DFT-LDA gives calcium- and tantalum-codoped wurtzite GaN, with 16.7% and 8.33% of cation sites occupied, respectively (zero stress, one Ga<sub>36</sub>Ca<sub>8</sub>Ta<sub>4</sub>N<sub>48</sub> special quasirandom structure (SQS)) (remark: not checked against measurements) a static relative permittivity ε<sub>r</sub> normal to c at constant strain of 11.27 and a static relative permittivity ε<sub>r</sub> along c at constant strain of 12.74. harmonic transition-state theory on r²SCAN+rVV10//rev-vdW-DF2 predicts that the reaction Al(CH3)3F* + MoOF3* → Al(CH3)2F* + MoO(CH3)F3* on Mo(110) (remark: the same calculation in rev-vdW-DF2 missed its lab check on barriers; a pose with a barely broken bond is lower; only an estimate, as no saddle converged; further bonds break past the saddle) has a log10 of the backward rate constant in site⁻¹ s⁻¹ at 300 °C and unit coverages of 7.2. r²SCAN gives an O atom (bonded to 2 In and 1 Ga; 2.82 Å from the defect) at an O vacancy holding one H (charge +1; as H on metal; the missing O was bonded to 1 In, 1 Ga and 1 Zn; nearest metals Ga at 1.8 Å, Zn at 2.1 Å, In at 2.4 Å, Zn at 3.0 Å and Ga at 3.5 Å) in amorphous InGaZnO4 (remark: not checked against measurements; a learned potential made the glass; includes a lasting rearrangement of the glass; without the cell's charged background, about 0.2 eV higher per unit of positive charge; with the core hole its sign may differ) an initial-state O 1s core-level binding energy shift relative to the O average in the defect-free film of 0.42 eV and an initial-state ΔBE(O 1s) vs. the same atom without the defect of 0.00 eV. r²SCAN+rVV10 predicts that a C atom (in C6H18HfN3; bonded to 3 H and N; one of 6 alike) of the adsorbed product of the step Ge-H* + Hf(NMe2)4 → Ge-Hf(NMe2)3* + HNMe2 on Ge(100)-(2×1), with one H on each dimer atom (coverage 0.78 per nm²) (remark: the product may have lower forms) has a smallest bond length d(C–H) of 1.09 Å, a longest C–H bond length of 1.10 Å, a C-N bond distance of 1.44 Å and a perpendicular height above the outermost heavy atom of the adsorbate-free substrate of 4.9 Å. PBE0-D3(BJ) predicts that the gas-phase reaction BCl2(OMe) → BHCl2 + HCHO has an absolute wavenumber of the transition state's imaginary normal mode of 519 1/cm, a transition-state C-H bond length (bond being broken) of 1.952 Å, a transition-state B-O bond length (bond being broken) of 1.633 Å and a R<sub>TS</sub>(B-H) for bond formation of 1.245 Å. transition-state theory on RPBE//r²SCAN+rVV10 gives the etch step *NbBr3 + *Br → NbBr4(g) (the Nb is an adatom, and takes Br from the terrace) on Br-covered Nb(110) (0.8 Br atoms per nm² on the terrace) (1.23 nm² surface cell) (remark: not checked against measurements; the products lie above the transition state; the saddle may be that of another motion) a log10 of the first-order rate constant k (s⁻¹) for crossing the barrier at 25 °C of 4.1, a log10 of the first-order rate constant k (s⁻¹) for crossing the barrier at 250 °C of 7.6 and a log10 of the first-order rate constant k (s⁻¹) for crossing the barrier at 600 °C of 9.5. r²SCAN gives Pca2₁ Hf<sub>0.5</sub>Zr<sub>0.5</sub>O<sub>2</sub> with 6.25% Y on cation sites, compensated by vacancies on 1.56% of O sites ((001) film with ε<sub>xx</sub> = ε<sub>yy</sub> = -3% in the film plane, one quasirandom Hf<sub>15</sub>Zr<sub>15</sub>Y<sub>2</sub>O<sub>63</sub> supercell, monodomain, index 1 for the long axis, index 3 for the polarization direction relative to fluorite) (remark: not checked against measurements) an elastic tensor component C<sub>11</sub> of 450 GPa, an elastic tensor component C<sub>22</sub> of 392 GPa, an elastic tensor component C<sub>33</sub> of 428 GPa, an elastic tensor component C<sub>23</sub> of 157 GPa, an elastic tensor component C<sub>13</sub> of 146 GPa and an elastic tensor component C<sub>12</sub> of 213 GPa. CCSD(T)//PBE0-D3(BJ) gives the gas-phase reaction Hf(NMe2)3(OEt) → Hf(NMe2)3(OH) + C2H4 (remark: not checked against measurements) a ΔH_298K for the reaction of 59.8 kJ mol⁻¹. LAK predicts that the Ca-Ga compound Ca<sub>3</sub>Ga<sub>5</sub> (space group #63) (structure optimized with r2SCAN, axes chosen so that c > b > a) has a ρ₀λ product along a (constant mean free path approximation) of 18.1 ×10⁻¹⁶ Ω m², a ρλ along the b axis at constant λ of 68.7 ×10⁻¹⁶ Ω m², a ρ₀λ product along c (constant mean free path approximation) of 43.2 ×10⁻¹⁶ Ω m² and a ρ<sub>0λ</sub> from the directionally averaged conductivity in the constant-mean-free-path approximation of 32.3 ×10⁻¹⁶ Ω m². r²SCAN-D4//ωB97X-D3(BJ) predicts that gaseous Cu(nacnac)(CO) (name: carbonyl(N,N'-dimethyl-2,4-pentanediiminato)copper) (remark: not checked against measurements) has a vertical ionization energy of 6.76 eV and an AIE of 6.73 eV. RPBE//rev-vdW-DF2 predicts that Ru(C6H6)(chd) adsorbed on Ru(10-15) (chd: 1,3-cyclohexadiene) (remark: the same calculation in rev-vdW-DF2 missed its lab check on binding energies; some starts fell apart, so it may be short-lived) has a harmonic free energy of adsorption at 10 Pa and 200 °C of 0.28 eV, a harmonic free energy of adsorption at 10 Pa and 300 °C of 0.58 eV and a harmonic free energy of adsorption at 10 Pa and 400 °C of 0.87 eV. HSE06 + transition-state theory with a kT/h prefactor gives a Si dangling bond (backed by two Si and one Ge, a centre of the Pb family) near the interface of SiO2 on Si0.75Ge0.25(001) strained to Si (0.9 Å into the Si0.75Ge0.25 from interface 1, total charge 0, reaction: Si• + NH3 → Si-NH2 + H) (remark: one path at one site in one model; the bonds that change differ from those named; the released atom ends up bonded, not free; may include a change elsewhere in the stack; the products have a lower arrangement; not checked against measurements) a log10(k<sub>rev</sub>/s⁻¹) with zero-point energy correction at 125 °C of 6.5 and a log10(k<sub>rev</sub>/s⁻¹) with zero-point energy correction at 400 °C of 9.4. transition-state theory on optB88-vdW//r²SCAN+rVV10 predicts that methoxo(methyl)bis(methylcyclopentadienyl)hafnium adsorbed on β-Si<sub>3</sub>N<sub>4</sub>(0001) surface with OH and NH densities of 6.0 and 6.0 nm⁻², respectively (supercell area 1.50 nm², p<sub>gas</sub> = 10 Pa) (remark: not checked against measurements; the slab has a lower form) has a log10 of the equilibrium fractional coverage by the intact molecule at 250 °C, ignoring reactions of -4.3. transition-state theory on r²SCAN+rVV10 gives the reaction Ru(tmm)(CO)3 → Ru(tmm)(CO)2* + CO (Ru(tmm)(CO)3 = tricarbonyl(trimethylenemethane)ruthenium) at a full inhibitor layer of bis(dimethylamino)dimethylsilane (bound by SiMe2(NMe2)2 + H* → SiC4H12N* + C2H7N; 3.1 per nm²), less one molecule per cell, on amorphous Ta2O5 with 4.7 OH per nm² (1.27 nm² cell, gas at 10 Pa) (remark: not checked against measurements; one patch of a glass that a learned potential made; other bonds change too; the slab has a lower form; with estimated vibrations) a log10 of the net rate per site in s⁻¹ at 150 °C, ignoring competing reactions of -17.2, a log10 of the net rate per site in s⁻¹ at 250 °C, ignoring competing reactions of -14.1 and a log10 of the net rate per site in s⁻¹ at 350 °C, ignoring competing reactions of -11.9. transition-state theory on ωB97M-V//r²SCAN+rVV10 gives the reaction O-H* + Mo(cht)(CO)3 → O-Mo(CO)3(cht·H)* (Mo(cht)(CO)3 = tricarbonyl(cycloheptatriene)molybdenum) on methylated amorphous SiO2 (a model of SiOCH), with 2.8 Si-CH3 and 1.4 OH per nm² (1.45 nm² cell, gas at 10 Pa) (remark: r2SCAN+rVV10 missed its lab check on sticking probabilities; a lower path may exist; a structure isn't fully relaxed; one patch of a glass that a learned potential made; the product can fall back, so it assumes a further step that takes 1 s; the slab may have a lower form) a log10 of the net rate per site in s⁻¹ at 150 °C, ignoring competing reactions of -6.8, a log10 of the net rate per site in s⁻¹ at 250 °C, ignoring competing reactions of -8.4, a log10 of the net rate per site in s⁻¹ at 350 °C, ignoring competing reactions of -9.4 and a log10 of the net rate per site in s⁻¹ at 450 °C, ignoring competing reactions of -10.2. r²SCAN + a Boltzmann size-effect model predicts that the Hf-Ir compound HfIr<sub>3</sub> (space group #221) ((001) surface orientation, in-plane transport direction orthogonal to [100], no grain boundaries, purely diffuse surface scattering) (remark: not checked against measurements; its bulk resistivity comes from a calculation that missed its lab check) has a resistivity of a 5 nm wide square wire at 295 K of 28.8 μΩ·cm, a resistivity of a 10 nm wide square wire at 295 K of 19.7 μΩ·cm and a resistivity of a 20 nm wide square wire at 295 K of 15.0 μΩ·cm. HISS gives the Cl_O defect in a-In-Zn-O (In/Zn = 2/1) (O site originally coordinated by three In at 2.11, 2.14 and 2.16 Å and one Zn at 2.39 Å) (remark: a learned potential made the glass; not checked against measurements; one site in one model; includes a lasting rearrangement of the glass) a transition level ε(+1/−1) measured down from the CBM of -0.41 eV. ωB97X-D3(BJ) predicts that the gas-phase oxidative addition of Si<sub>2</sub>H<sub>6</sub> to [Ir(acac)(cod)] to give [Ir(SiH<sub>3</sub>)<sub>2</sub>(acac)(cod)] (acac: acetylacetonate, cod: 1,5-cyclooctadiene) has an entropy of the singlet transition state relative to the separated reactants at 298 K and 1 bar of -183.1 J/(mol K) and a ΔZPVE from the separated reactants to the singlet TS of 8.5 kJ mol⁻¹. r²SCAN+rVV10 predicts that the reaction Al(hfac)2* + F* → Al vacancy + AlF(hfac)2(g) at a top Al atom (originally bonded to 3 F and 3 O) on fluorinated α-Al2O3(0001), with 10.2 F per nm² (in a rebuilt form of the surface, 1.37 nm² cell) (remark: not checked against measurements; a state may be metastable; the starting site has a lower form; the surface has many rebuilt forms, and lower ones may exist) has an E<sub>des</sub>(etch product) of 4.83 eV. harmonic transition-state theory on optB88-vdW//rev-vdW-DF2 predicts that the reaction star-C4* → CCC* + C* on Si-terminated MnP-type RhSi(011) (axes b < a < c) (star-C4: three bare carbon atoms around a fourth) (remark: the same calculation in rev-vdW-DF2 missed its lab check on barriers) has a lg(k<sub>fwd</sub>/s⁻¹) at 200 °C of 4.0, a lg(k<sub>fwd</sub>/s⁻¹) at 300 °C of 5.7, a lg(k<sub>fwd</sub>/s⁻¹) at 400 °C of 6.8 and a log10 of the backward rate constant in site⁻¹ s⁻¹ at 300 °C and unit coverages of 1.5. rev-vdW-DF2 predicts that the Pt adatom defect in free-standing monolayer phosphorene (remark: not checked against measurements) has a binding energy of the free neutral atom to the sheet (positive if bound) of 4.98 eV. DD-RSH-CAM + a hydrogenic model with r²SCAN's band mass predicts that B<sub>i</sub> in anatase TiO<sub>2</sub> (space group #141) (remark: a lower state may be missing; this method missed its lab check) has a transition level ε(+3/+2) measured from the VBM of 4.62 eV, a transition level ε(+3/+2) measured down from the CBM of 0.04 eV, a transition level ε(+2/+1) measured from the VBM of 4.64 eV, a transition level ε(+2/+1) measured down from the CBM of 0.02 eV, a transition level ε(+1/0) measured from the VBM of 4.66 eV and a donor ionization energy (+1/0) of 0.00 eV. GGA-PBEsol gives Ti-substituted ZrO<sub>2</sub> with the tetragonal P42/nmc structure and an Ti cation fraction of 12.5% (in-plane lattice fixed to the polar phase's (111) plane at 0% biaxial strain, most stable orientation of this phase, one Zr<sub>28</sub>Ti<sub>4</sub>O<sub>64</sub> special quasirandom structure) (remark: not checked against measurements; the tetragonal cell is distorted, and is tetragonal only on average) a mean optical dielectric constant of 5.70. scalar-relativistic r²SCAN predicts that an isolated pair of neutral Sn and Ir atoms (lowest electronic state found, the interaction energy over the bare nuclei's repulsion) (remark: not checked against measurements; lacks spin-orbit coupling, which matters here) has a V(r)/[Z₁Z₂e²/(4πε₀r)] at a separation of 1.1 Å of 0.00384, a V(r)/[Z₁Z₂e²/(4πε₀r)] at a separation of 1.2 Å of 0.00270, a V(r)/[Z₁Z₂e²/(4πε₀r)] at a separation of 1.3 Å of 0.00188, a V(r)/[Z₁Z₂e²/(4πε₀r)] at a separation of 1.4 Å of 0.00128, a V(r)/[Z₁Z₂e²/(4πε₀r)] at a separation of 1.5 Å of 0.000847 and a V(r)/[Z₁Z₂e²/(4πε₀r)] at a separation of 1.6 Å of 0.000539.